First-principles data

Task: estimate the RPBE ΔSCF on r2SCAN+rVV10 geometries result for a surface Ir atom (bonded to 9 Ir, and to I and Ti of the adsorbate; 0.1 Å above the adsorbate-free surface's top heavy atom; one of 2 alike) beside reacted TiI4 (split into I2Ti (on Ir) and 2 × I (on Ir)) on bare Ir(111) (coverage 0.98 per nm²) (remark: its lab check passed, but had no case like this; other products may be lower).
Answer: Ir 4f7/2 BE (vs. E_F, one-point calibration to experiment) 60.49 eV and Ir 4f7/2 relative binding energy (substrate line set to zero) -0.32 eV